{"compound": "Sc3MoO6", "space_group": "R-3", "method": "r2SCAN+U", "magnetization M [μ_B/atom]": 0.0}
{"compound": "NbCrCo2", "space_group": "I4/mmm", "method": "r2SCAN meta-GGA", "magnetization M [μ_B/atom]": 1.3}
{"compound": "Sr5GeSb2", "space_group": "Pnma", "method": "r2SCAN+rVV10", "magnetization M [μ_B/atom]": 0.0}
{"compound": "Fe5In3O12", "space_group": "P63/mmc", "method": "r2SCAN+U", "magnetization M [μ_B/atom]": 0.0}
{"compound": "Li2CuAs", "space_group": "F-43m", "method": "r2SCAN meta-GGA", "magnetization M [μ_B/atom]": 0.0}
{"compound": "BiGaO3", "space_group": "Cm", "method": "optB86b-vdW", "magnetization M [μ_B/atom]": 0.0}
{"compound": "TiCu3Au2", "space_group": "P-62m", "method": "r2SCAN meta-GGA", "remark": "the magnetic order is undecided", "magnetization M [μ_B/atom]": 0.0}
{"compound": "ordered Sn0.75Ge0.25", "space_group": "P-4m2", "method": "r2SCAN meta-GGA", "magnetization M [μ_B/atom]": 0.0}
{"compound": "Ni3MoO6", "space_group": "C2/m", "method": "r2SCAN+U", "remark": "the magnetic order is undecided", "magnetization M [μ_B/atom]": 0.1}
{"compound": "BaIrO4", "space_group": "P1", "method": "r2SCAN meta-GGA", "magnetization M [μ_B/atom]": 0.0}
{"compound": "alpha-NbO2", "space_group": "I41/a", "method": "r2SCANh", "magnetization M [μ_B/atom]": 0.0}
{"compound": "LiAl2Cr3O6(CO3)2", "space_group": "R-3", "method": "r2SCAN meta-GGA", "remark": "the magnetic order is undecided", "magnetization M [μ_B/atom]": 0.1}
{"compound": "TiTeF8", "space_group": "P21/m", "method": "r2SCAN+rVV10", "magnetization M [μ_B/atom]": 0.0}
{"compound": "Mg2CdBi2", "space_group": "P-3m1", "method": "r2SCAN+rVV10", "magnetization M [μ_B/atom]": 0.0}
{"compound": "FeAlGe2", "space_group": "Cmce", "method": "r2SCAN meta-GGA", "magnetization M [μ_B/atom]": 0.0}
{"compound": "SmAgUO5", "space_group": "R-3m", "method": "r2SCAN meta-GGA", "remark": "4f moments left out", "magnetization M [μ_B/atom]": 0.0}
{"compound": "ScMnAl8", "space_group": "Amm2", "method": "r2SCAN meta-GGA", "remark": "the magnetic order is undecided", "magnetization M [μ_B/atom]": 0.0}
{"compound": "CuCd3Os4O14", "space_group": "C2", "method": "r2SCAN+U", "remark": "the magnetic order is undecided", "magnetization M [μ_B/atom]": 0.0}
{"compound": "FeF3", "space_group": "I41/amd", "method": "r2SCAN+U", "magnetization M [μ_B/atom]": 0.0}
{"compound": "Mg4Cd2Pb3", "space_group": "Immm", "method": "r2SCAN meta-GGA", "magnetization M [μ_B/atom]": 0.0}
{"compound": "Y3Hf3N7", "space_group": "Cmcm", "method": "r2SCAN+rVV10", "magnetization M [μ_B/atom]": 0.0}
{"compound": "BaZn3O4", "space_group": "I-42m", "method": "r2SCAN meta-GGA", "magnetization M [μ_B/atom]": 0.0}
{"compound": "Ta3Fe2Si", "space_group": "P-3m1", "method": "r2SCAN meta-GGA", "magnetization M [μ_B/atom]": 0.0}
{"compound": "Ba6Si2OS", "space_group": "R-3", "method": "r2SCAN+rVV10", "magnetization M [μ_B/atom]": 0.0}
{"compound": "Sr2MoO5", "space_group": "P212121", "method": "r2SCAN meta-GGA", "magnetization M [μ_B/atom]": 0.0}
{"compound": "GaHfSbO6", "space_group": "P21/c", "method": "r2SCAN+rVV10", "magnetization M [μ_B/atom]": 0.0}
{"compound": "GdBiO3", "space_group": "P21/m", "method": "r2SCAN meta-GGA", "magnetization M [μ_B/atom]": 0.0}
{"compound": "MgBe4O5", "space_group": "R3m", "method": "r2SCAN meta-GGA", "magnetization M [μ_B/atom]": 0.0}
{"compound": "ZnScO2", "space_group": "P21/c", "method": "r2SCAN meta-GGA", "magnetization M [μ_B/atom]": 0.0}
{"compound": "Bi3Fe2SbO10", "space_group": "Pnnm", "method": "r2SCAN+U+rVV10", "magnetization M [μ_B/atom]": 0.0}
{"compound": "Ti2CN4", "space_group": "P1", "method": "r2SCAN+rVV10", "magnetization M [μ_B/atom]": 0.0}
{"compound": "ZnGa2SiO6", "space_group": "P4/nmm", "method": "r2SCAN meta-GGA", "magnetization M [μ_B/atom]": 0.0}